First-principles data

| compound | symmetry | case | method | result |
|---|---|---|---|---|
| tetragonal MoTa$_{7}$(100) surface | I4/mmm | thickness t = 4.6 Å | PBEsol | average DOS within approximately ±0.2 eV of the Fermi level 1.345 states/eV per atom |
| Ta3Cu2Al3 | P3m1 | (11-20) surface, 8.7 Å film | PBEsol | average DOS within approximately ±0.2 eV of the Fermi level 0.589 states/eV per atom |
| monoclinic Zn$_{3}$Cd$_{2}$S$_{5}$(100) surface | C2 | thickness t = 4.4 Å | PBEsol | electron affinity (EA) 5.0 eV |
| GaCuMn | - | film with its surfaces parallel to the (11$\bar{2}$0) planes, ~8 Å thick, outermost Cu replaced by Ni | HSE06 | magnetization M 1.5 μB/atom |
| La12Y3Sc | P4/mmm | neutral Sc-on-Y antisite (site 1 of 2), 32-atom cell | r2SCAN | mean outward NN displacement Δr around the defect -0.042 Å; maximum host-atom displacement Δr$_{max}$ 0.063 Å |
| orthorhombic Zn$_{2}$Fe(110) surface | Cmcm | thickness t = 10.2 Å | MACE-MPA-0 (machine-learned potential) | specific surface energy 1.2 J/m2 |
| trigonal Cu$_{2}$AgCo$_{3}$ | P3m1 | - | PBEsol | computed band gap 0.0 eV |
| monoclinic SnHf$_{2}$S$_{5}$Se | Cm | ultrathin sheet, 1L nanosheet | HISS | valence band maximum below the vacuum level 7.3 eV |
| trigonal CoRhSrO$_{6}$ | P312 | neutral Rh self-interstitial (Rh$_{i}$), 27-atom simulation cell | r2SCAN | maximum host-atom displacement Δr$_{max}$ 0.335 Å |
| Ba2ZnNAs | P21/m | - | HSE06 | V/N 26 Å³/atom |
| trigonal TiTa$_{2}$C$_{3}$ | P$\bar{3}$m1 | neutral Ta vacancy defect (Vac$_{Ta}$) (site 2 of 2), 48-atom simulation cell, with respect to the elemental phases | r2SCAN | formation enthalpy 5.2 eV |
| M-TaYO$_{4}$ | - | Re-on-Ta substitution (Re$_{Ta}$), 1 of 4 replaced | r2SCAN+rVV10 | total magnetization of the cell 2 μ_B; highest spin moment of any atom 0.977 μ_B |
| hexagonal Zn$_{5}$Au | P$\bar{6}$2m | Al-on-Zn substitution (Al$_{Zn}$) (next to 3 Au and 9 Zn), 6.67% Al-doped | HSE06 | average DOS within approximately ±0.4 eV of the Fermi level 0.180 states/eV per atom |
| Nb2IrPd | - | (110) film, about 8 Å thick, with Ti for the outermost Nb | PBEsol | vacuum work function 4.2 eV |
| NiIr$_{2}$ | - | film with its surfaces parallel to the (001) planes, thickness ≈ 12 Å, indexed as {110} in the underlying cubic cell, Pd substituted for the outermost Ir | HSE06 | vacuum work function 4.0 eV |
| trigonal Sr$_{7}$Ba$_{2}$(10$\bar{1}$0) surface | P$\bar{3}$m1 | thickness t = 11.6 Å | HSE06 | computed band gap 0.0 eV |